Compound & Space group & System & Theory & Ionization energy [eV] \\
\hline
MgHgZnS$_{3}$ & P3m1 & (11$\bar{2}$0) facet, slab thickness = 6.0 Å & GGA-PBEsol & 5.94 \\